Within PBEsol on r²SCAN+rVV10 geometries, an orthorhombic (Pca2_1) HfO₂(001) ferroelectric capacitor with W(110) electrodes at zero bias (8 cation planes thick, bcc W strained to fit the film, abrupt single-domain model, polarization counted from cubic fluorite, with 1 O removed for each outermost cation at its top interface, polarized toward the top interface) (remark: the same calculation in HSE06 missed its lab check) is found to have an electron barrier (interface that the polarization points away from) of 1.39 eV, an electron barrier (interface that the polarization points toward) of 0.59 eV, a hole barrier (interface that the polarization points away from) of 2.95 eV and a hole barrier (interface that the polarization points toward) of 3.74 eV.
Within ωB97M-V/SMD//B3LYP-D4, the aqueous cleavage of the Zr-N bond of Zr(OH)3-NH2 (a cluster model of the oxidised surface of a nitride of Zr) by acid hydrolysis with H3O⁺ (3 further explicit waters, etchant at 1 mol/L, hydrolysis) (remark: this method missed its lab check; the metal has fewer neighbors than in many solids, so may react far more easily than its film; the metal may hold too few waters; ωB97M-V's barriers on metals are below measured ones) is found to have a Gibbs energy barrier at 25 °C (largest rise from the reactants or any minimum reached first) of 48.9 kJ/mol and a log10 of the Eyring rate per bond in s⁻¹ (25 °C, 1 mol/L of etchant) of 4.2.
Within HSE06, interstitial carbon near the 4H-SiC(112̄0)/SiO₂ interface (4.7 Å deep in a-SiO₂ from interface 1, coordination 2 O + 1 Si (q = +2), 1 O + 2 Si (q = -2)) (remark: one site in one model; includes a wider rearrangement of the stack; not converged with the cell's size; its depth differs with its charge; this method missed its lab check) is found to have a transition level above valence band of 4H-SiC (0/-1) of 2.59 eV and a transition level below conduction band of 4H-SiC (0/-1) of 0.55 eV.
a T-phase (P42/nmc) Hf₀.₅Zr₀.₅O₂ (101) film with 6 layers of metal ions and vacuum on both sides (indices based on a 3.6 × 3.6 × 5.2 Å cell, Hf/Zr alternating planes, bare surfaces, 2 Lu at Hf sites with 1 V_O per 45 Å² cell, dopants in the central layers) was studied in r²SCAN+rVV10 (remark: not checked against measurements; the doped film is only metastable; the k-mesh can miss a band edge; 4f levels left out), where its ionisation energy (face with the higher vacuum level) equals 7.15 eV, its ionisation energy (face with the lower vacuum level) equals 6.72 eV, its electron affinity (face with the higher vacuum level) equals 2.93 eV, its electron affinity (face with the lower vacuum level) equals 2.50 eV and its theoretical band gap (counting any surface states) equals 4.22 eV.
Within ωB97X-D3(BJ), the addition reaction W((CH₃)₃CN)2(N(CH₃)₂)2 + NH₃ → W((CH₃)₃CNH)((CH₃)₃CN)(N(CH₃)₂)2(NH₂) in the gas phase is found to have a Hirshfeld charge on the W in the product of 0.68 e.
Within rev-vdW-DF2//r²SCAN+rVV10, the reaction F* + SiF3* → SiF4 (ligand's removal by a reducing agent's fragment; following SiF4 → SiF3* + F*; the grafted Si is bonded to three W of the surface) on clean (110) surface of W (surface cell area 1.13 nm²) (remark: not checked against measurements) is found to have a reaction energy (to the separated products) of 1.04 eV, a reaction energy (to the adsorbed products, before desorption) of 0.35 eV and a desorption energy of the gaseous product of 0.69 eV.
Within r²SCAN+rVV10//rev-vdW-DF2, adsorbed CH₂CH₂OH on Ru(0001) bearing 0.6 preadsorbed 4-isopropyltoluene (p-cymene) molecules per nm² (1.59 nm² cell, cymene: p-cymene) (remark: the same calculation in rev-vdW-DF2 missed its lab check on clean surfaces; the clean surface's cell may differ in width) is found to have a change in adsorption energy from the clean surface (positive if weaker) of 0.23 eV.
Within LAK on r²SCAN geometries, an In atom (bonded to 6 O; 3.75 Å from the defect) at interstitial H (charge +1; as a hydroxyl; nearest metals Ga at 2.5 Å, In at 2.6 Å, In at 2.8 Å, In at 3.1 Å and In at 3.3 Å) in amorphous 3:2:1 indium-gallium-zinc oxide (remark: such values missed their lab check, which had only other elements; a learned potential made the glass) is found to have a quadrupole coupling C_Q of ¹¹⁵In of -243 MHz.
C_{Si}–Hᵢ in alpha-quartz SiO₂ (P3₂21, no. 154) (total magnetic moment 0 μB for q = +1 and 1 μB for q = 0, metastable configuration at q = +1) was studied in DD-r²SCAN (remark: it has rearranged away from the named sites; one charge is never the lowest (negative U); one vibration describes it poorly; such barriers missed their lab check, and real ones can be far lower), where its classical capture barrier from the configuration-coordinate curves (hole capture at charge 0) equals 2.47 eV and its Marcus capture barrier (hole capture at charge 0) equals 1.47 eV.
V_O with NH added, near the amorphous HfO₂/amorphous SiO₂ interface (in the amorphous SiO₂, 5.5 Å away from interface 1) was studied in HSE06 (remark: one site in one model; this method missed its lab check), where its transition level above valence band of amorphous HfO2 (+2/+1) equals 0.23 eV and its transition level above valence band of amorphous HfO2 (+1/0) equals 0.75 eV.
Within HSE06 on r²SCAN geometries, aluminum-doped c-ZnS (F-43m) (Al on 6.25% of Zn sites, 1.6×10²¹ Al atoms per cm³) (regularly spaced neutral dopants, constrained to the pristine r2SCAN cell, no SO coupling) (remark: not checked against measurements) is found to have a band velocity relative to the undoped band's (corrected for the array's band folding, at the Fermi surface) of 1.04, a spectral weight kept by the unfolded band (at the Fermi surface) of 95 %, a share of the band on Al (at the Fermi surface) of 4.9 % and a share of the band on the replaced atom before doping (at the Fermi surface) of 2.8 %.
An H atom (of a hydroxyl; nearest O at 0.968 and 2.10 Å; its O has Zn at 1.98 Å (which has 4 O), In at 2.17 Å (6 O)) at interstitial H (charge -1; as a hydroxyl; nearest metals Zn at 2.4 Å, In at 2.7 Å, In at 3.1 Å, Ga at 3.1 Å and Ga at 3.2 Å) in amorphous 4:1:1 indium-gallium-zinc oxide was studied in r2SCAN (remark: such values missed their lab check, which had only other elements; a learned potential made the glass; it may ionize in a larger cell; metals trap two of the electrons, and in HSE06 such forms are almost never as stable as charge +1; includes a lasting rearrangement of the glass), where its quadrupole coupling C_Q of ²H equals 0.298 MHz and its field-gradient asymmetry η equals 0.04.
A Zn atom (bonded to 4 O; 3.50 Å from the defect) at interstitial H (charge -1; as H on metal; nearest metals Ga at 1.7 Å, In at 2.1 Å, Zn at 3.5 Å, Ga at 3.6 Å and Ga at 3.8 Å) in amorphous 1:2:1 indium-gallium-zinc oxide was studied in r2SCAN (remark: not checked against measurements; a learned potential made the glass; usually not the lowest form at this charge; includes a lasting rearrangement of the glass; without the cell's charged background, about 0.2 eV higher per unit of positive charge; with the core hole its sign may differ), where its initial-state Zn 1s binding-energy shift (relative to its element's mean in the defect-free film) equals -0.52 eV and its initial-state Zn 1s binding-energy shift (relative to the same atom without the defect) equals -0.30 eV.
NH₃(ads) → NH₂(ads) + H(ads) on Ir(111) at a PF₃ precoverage of 2.9 nm⁻² (1.03 nm² surface supercell) was studied in harmonic transition-state theory on RPBE//rev-vdW-DF2, where its log10 of the forward rate constant in s⁻¹ (200 °C) equals -0.6, its log10 of the forward rate constant in s⁻¹ (300 °C) equals 1.7, its log10 of the forward rate constant in s⁻¹ (400 °C) equals 3.3 and its log10 of the backward rate constant in s⁻¹ (300 °C, per site at unit coverages) equals 6.6.
An In atom (neighbours O at 2.20, 2.20, 2.24, 2.28 and 2.37 Å; nearest metal Zn at 2.99 Å; 2.13 Å from the defect) with the most spin in its sphere at an O vacancy with one H 2.9 Å away (charge 0; as H on metal; the missing O was bonded to 3 In; the metals nearest to the vacant site are In at 2.1 Å, In at 2.5 Å, In at 2.6 Å, Ga at 2.7 Å and Ga at 3.1 Å) in amorphous 2:1:3 indium-gallium-zinc oxide was studied in HSE06 on r²SCAN geometries (remark: a learned potential made the glass; the structure isn't a minimum in HSE06; it may ionize in a larger cell; this form is never the stable one in HSE06), where its net s spin on the atom (in its PAW sphere) equals 0.176 electrons, its net p spin on the atom (in its PAW sphere) equals 0.068 electrons and its net d spin on the atom (in its PAW sphere) equals 0.004 electrons.
Al_{Si}–Mg_{Si} in beta-Si₃N₄ (P6₃/m, no. 176) (charge 0, spin 1/2, about C1 symmetry, nucleus: N with 3 Si at 1.72 to 1.73 Å, 2.74 Å from the atom with the most spin) was studied in HSE06, where its isotropic ¹⁴N hyperfine coupling a equals 1.40 MHz, its axial ¹⁴N hyperfine coupling b (A∥ = a + 2b) equals 2.25 MHz, its quadrupole coupling eQVzz/h of ¹⁴N equals -2.16 MHz, its field-gradient asymmetry η equals 0.10, its net spin on the atom (in its Voronoi cell) equals 0.037 electrons and its net s spin on the atom (in its PAW sphere) equals 0.001 electrons.
Within r²SCAN+rVV10, polar o-Hf₀.₅Zr₀.₅O₂ with 12.5% of the cations replaced by La and 3.12% of the O sites left vacant as compensation (film orientation (111), biaxial strain +2%, one Hf₁₄Zr₁₄La₄O₆₂ SQS, switching path: uniform, via Pbcm, oxygen through the cation planes) (remark: the polar phase is strongly distorted; includes an atom's hop to another site) is found to have a volume per cation site (at the transition state) of 35.37 Å³ and a theoretical band gap (at the transition state) of 3.62 eV.
single Ga atom on free-standing monolayer 1H-WS₂ with one S of the top layer substituted by O was studied in HSE06+rVV10 on r²SCAN+rVV10 geometries (remark: the same calculation in r2SCAN+rVV10 missed its lab check), where its binding energy (at its deepest site, against the free atom, positive if bound) equals 1.38 eV, its energy relative to the free atom (at the transition state for passing through) equals 4.36 eV, its energy relative to an adatom on the pristine sheet (at its deepest site) equals -0.38 eV and its energy relative to an adatom on the pristine sheet (at the transition state for passing through) equals 5.36 eV.
antipolar orthorhombic (Pbca) HfO₂ co-doped with 3.12 cat.% Mg and 3.12 cat.% Mo (fully relaxed, single Hf₃₀MgMoO₆₄ SQS) was studied in PBEsol (remark: not checked against measurements), where its shortest edge of the pseudocubic cell equals 4.984 Å, its middle edge of the pseudocubic cell equals 5.042 Å and its longest edge of the pseudocubic cell equals 5.208 Å.
The Sr_{La} defect in rhombohedral LaAlO₃ (R3̄c, no. 167) (total spin moment of 2 μB in the +1 charge state and 1 μB in the 0 charge state) was studied in HISS (remark: from an extrapolated curve; such values missed their lab check), where its relaxation energy (charge +1, from the geometry of charge 0) equals 1.13 eV and its Huang Rhys factor (charge +1, from the geometry of charge 0) equals 33.
Within PBEsol + non-self-consistent spin-orbit coupling on rescaled r²SCAN geometries, an unsupported 0.79-nm-thick nanosheet with (101̄0) faces, made of NbSi₂ (P6₂22, no. 180) (11-layer slab, Si-terminated on both sides, outermost Si–Si interlayer spacing 0.66 Å before relaxation, transport along [12̄10] at 300 K) (remark: not checked against measurements) is found to have a ballistic conductance per width (Fermi level shifted by -0.2 eV) of 3.90 G₀/nm, a ballistic conductance per width (Fermi level shifted by -0.1 eV) of 2.67 G₀/nm, a ballistic conductance per width (Fermi level shifted by +0.1 eV) of 2.26 G₀/nm and a ballistic conductance per width (Fermi level shifted by +0.2 eV) of 2.37 G₀/nm.
polar orthorhombic (Pca21) Hf0.5Zr0.5O2 with La on 6.25% of the cation sites and H on 3.12% of the anion sites (stress-free, one quasi-random Hf15Zr15La2O62H2 cell, uniform polarization reversal with the polar and spacer layers swapping roles) was studied in r2SCAN (remark: the same calculation in r2SCAN+rVV10 missed its lab check; another path to the same state is lower; real films switch at far lower fields), where its intrinsic coercive field from the path's steepest slope (forward) equals 12.4 MV/cm and its intrinsic coercive field from the path's steepest slope (backward) equals 7.8 MV/cm.
Within harmonic transition-state theory on optB88-vdW//rev-vdW-DF2, the conversion of adsorbed Cp to adsorbed CHCHCHCHCH on Rh(100) (remark: the same calculation in rev-vdW-DF2 missed its lab check on barriers) is found to have a log10 of the forward rate constant in s⁻¹ (200 °C) of 1.7, a log10 of the forward rate constant in s⁻¹ (300 °C) of 3.6, a log10 of the forward rate constant in s⁻¹ (400 °C) of 4.9 and a log10 of the backward rate constant in s⁻¹ (300 °C) of 8.5.
An ordered monolayer of the amine C6H7N (R-NH2 → RNH2*, R = phenyl) on bare Ni(111) was studied in r²SCAN+rVV10 on rev-vdW-DF2 geometries (remark: this kind of calculation missed its lab check), where its packing density with the lowest energy per molecule (out of 3.21, 3.85 and 4.81) equals 3.21 molecules/nm².
Within r²SCAN molecular dynamics, the recoil ejection of Hf from the surface of hydroxylated monoclinic HfO2(-111), with 2.3 terminal OH and 2.3 bridging OH per nm², then modified (OH replaced by Br: 0.8 per nm²) (kick along the outward normal to the Hf atom, which has 6 Hf-O and 1 Hf-Br bonds to the surface and lies 2.12 Å below the highest atom, 1.31 nm² cell at 0 K, one trajectory after a recoil of 22.12 eV, the departing fragment being the kicked atoms with any ligands that hung on them, less any that have broken away) is found to have a rise of the departing fragment (at 11.8 fs) of 0.57 Å, a rise of the departing fragment (at 22.3 fs) of 1.03 Å, a rise of the departing fragment (at 34.3 fs) of 1.51 Å, a rise of the departing fragment (at 49.3 fs) of 2.03 Å, a rise of the departing fragment (at 67.3 fs) of 2.51 Å and a rise of the departing fragment (at 94.3 fs) of 3.02 Å.
Within PBE0-D3(BJ) on r²SCAN+rVV10 geometries, the reaction Al-N + HCl → Al-Cl + H-N of one molecule with one Al-N bond in Al₃O₃N with an amorphous structure (one representative site: d(Al–N) = 1.84 Å, attacked Al neighbors 1 O + 3 N, leaving N neighbors 4 Al, ∠Al–N–Al = 102°, 107°, 118° from this bond) (remark: the same calculation in r2SCAN+rVV10 missed its lab check on reaction energies; a learned potential made the glass; other bonds change too; the search is unsure in glasses with a metal; the molecule falls apart with no barrier; the attacked bond doesn't fully break; includes a lasting rearrangement of the glass) is found to have a reaction energy (from the free gas and the empty glass, negative if favourable) of 1.80 eV.
Within rev-vdW-DF2//r²SCAN+rVV10, the removal of one surface atom as CF4(g) on diamond(111), with one H on each top C atom, after replacing 4.6 H per nm² by F (surface unit cell of 0.88 nm²) (remark: not checked against measurements; an upper bound; its electronic state is in doubt) is found to have a removal energy (at the easiest site found, with any ligands taken from the surface) of 10.44 eV.
An ordered monolayer of the phosphonic acid C6H2F5O3P (R-PO(OH)2 → RPO3H* + ½ H2, R = pentafluorophenyl) on (111) face of bare platinum (4.28 × 10¹⁴ molecules/cm², 2 per cell) was studied in rev-vdW-DF2 (remark: not checked against measurements), where its reaction energy per molecule (from the uncoated surface and the gas, negative if favourable) equals -1.12 eV, its reaction energy per area (from the uncoated surface and the gas, negative if favourable) equals -4.8 eV/nm² and its work function of the uncoated surface equals 5.99 eV.
Within PBEsol on r²SCAN geometries, Y at an Ni site in a-Ni₅₀Zr₅₀ (mean value over the sites sampled) (remark: not checked against measurements; a learned potential made the glass; only 2 sites gave a value) is found to have a substitution energy (against bulk Y and bulk Ni) of 2.22 eV.
Within TASK, an interstitial H atom near the interface of HfO₂ with GaN(0001) (in GaN, 2.4 Å from interface 2 on its N face (0001̄) facing HfO₂, relaxed with 1 N bond(s) at charge +1 and 3 Ga bond(s) at charge -1) (remark: one site in one model; its depth differs with its charge; the same calculation in HSE06 missed its lab check) is found to have an effective correlation energy U (charge 0) of -4.24 eV.
substitutional Co on Ir sites at the IrAl(110)/O-terminated α-quartz SiO₂(0001) coincidence interface (substituting for Ir 1.7 Å from the interface plane, one solute atom per 1.27 nm², matched at 10:6 surface cells, rotated by 0°, SiO₂ strained by 1.4% and -0.6%) was studied in r2SCAN (remark: not checked against measurements; an idealized interface, with no sites tried inside the SiO2; the partner has distorted; the host has moments that may be an artifact), where its segregation energy from a substitutional site in bulk IrAl (negative if bound) equals 0.32 eV.
The Ir_{Ga} defect in ZB GaAs (charge 0, spin 1, about Cs symmetry, nucleus: As with 1 Ir at 2.40 Å and 3 Ga at 2.45 to 2.49 Å, 2.4 Å from the atom with the most spin, mean of 2 alike) was studied in HSE06 (remark: the ground state is unsure), where its quadrupole coupling eQVzz/h of ⁷⁵As equals 26.8 MHz, its field-gradient asymmetry η equals 0.87, its net spin on the atom (in its Voronoi cell) equals 0.130 electrons, its net s spin on the atom (in its PAW sphere) equals 0.006 electrons, its net p spin on the atom (in its PAW sphere) equals 0.043 electrons and its net d spin on the atom (in its PAW sphere) equals 0.006 electrons.